Simulation summary

* ordered CoAlSi0.75Ge0.25 (#107): DFT (r2SCAN) crystal density 5.225 g/cm³, ⟨dNN⟩ 2.393 Å, cell length a 5.394 Å, unit-cell edge length c 10.93 Å, mean Ge–neighbor distance (10 nearest neighbors) 2.605 Å, mean Si–neighbor distance (10 nearest neighbors) 2.563 Å
* MgZn2Sn3O6 (#42): DFT (r2SCAN) crystal density 5.191 g/cm³, ⟨dNN⟩ 2.064 Å, cell length a 5.365 Å, unit-cell parameter b 16.09 Å, unit-cell edge length c 9.000 Å, mean Mg–neighbor distance (4 nearest neighbors) 2.013 Å